Simulation summary

Calculations on Ag(111) (Fm3̄m) deposited on Ca₂Ta₂O₇(110) (Fd3̄m) with r2SCAN+rVV10 (remark: this method failed a lab check: work of separation) yield a work of interfacial separation of 0.485 J/m².
Calculations on Ag(111) (Fm3̄m) deposited on MgGeN₂(010) (Pna2₁) with r2SCAN+rVV10 (remark: this method failed a lab check: work of separation) yield a work of interfacial separation of 1.29 J/m².
With r2SCAN+rVV10, we obtain for PtGe₂(010) (Pnnm) deposited on Pb₂ZrTiO₆(110) (I4mm) [perovskite (100)] (remark: this method failed a lab check: work of separation) a work of interfacial separation of 1.21 J/m².
With r2SCAN+rVV10, we obtain for RbYS₂(101̄4) (R3̄m) deposited on MoO₃(100) (Pnma) a work of interfacial separation of 0.434 J/m², a shortest distance across the interface of 2.49 angstrom and a dipole-induced potential shift at the interface of -1.74 eV.